Within rVV10, HfGeSn2Se8 (P-1, No. 2) is found to have a formation enthalpy of -0.43 eV atom⁻¹. Ni4Cu5 (I4/mmm) was studied in r2SCAN+rVV10, where its formation enthalpy equals 0.05 eV atom⁻¹. Within r2SCAN-L, ZrCu2Ga (P63/mmc) (remark: doubtful: it includes the strain energy of another functional's geometry) is found to have a formation enthalpy of -0.33 eV atom⁻¹. Within rev-vdW-DF2, Nb2Sn3S2Se8 (P3m1, No. 156) is found to have a formation enthalpy of -0.53 eV atom⁻¹. Within r²SCAN, V4Co5Sb5 (I-4, No. 82) is found to have a formation enthalpy of -0.26 eV atom⁻¹. Within DFT-LDA, NaAgF3 (Pm-3m, No. 221) (remark: doubtful: it includes the strain energy of another functional's geometry) is found to have a formation enthalpy of -1.82 eV atom⁻¹. Within HSE, Hf4VRuN4 (Cm) is found to have a formation enthalpy of -1.36 eV atom⁻¹. Hf5AgIn4 (P4/mmm, No. 123) was studied in WC (remark: doubtful: it includes the strain energy of another functional's geometry), where its formation enthalpy equals -0.20 eV atom⁻¹.